DFT results

## kesterite Ag2ZnGeSe4
r2SCAN results
K0: 56 GPa